Task: estimate the LAK on r2SCAN geometries result for an H atom (of a hydroxyl; nearest O at 0.966 and 2.33 Å; its O has Zn at 2.02 Å (which has 4 O), Zn at 2.16 Å (5 O), In at 2.31 Å (3 O)) at interstitial H (charge -1; as a hydroxyl; nearest metals Zn at 2.6 Å, Zn at 2.6 Å, In at 2.7 Å, Ga at 2.8 Å and Ga at 3.1 Å) in a-InGaZnO4 at a low density of 4.75 g/cm³ (remark: such values missed their lab check, which had only other elements; a learned potential made the glass; metals trap two of the electrons, and in HSE06 such forms are almost never as stable as charge +1).
Answer: NQCC C_Q for ²H 0.303 MHz and asymmetry ηQ of the quadrupole coupling tensor 0.04